Calculated properties

Ag2AuSn (P3m1), +0.5% biaxial strain in the (0001) plane | DFT (PBEsol) | lattice constant a 3.045 Å | lattice constant c 9.405 Å | density 11.69 g/cm³ | mean distance to the nearest neighbour 2.875 Å | shortest distance from Ag to its first shell of neighbours 2.827 Å | longest distance from Ag to its first shell of neighbours 3.071 Å
Zr2TaNbN4 (P-6m2), under biaxial strain of +0.75% in the (11-20) plane | LDA+SOC | density of states within about 0.2 eV of the Fermi level 0.385 states/eV per atom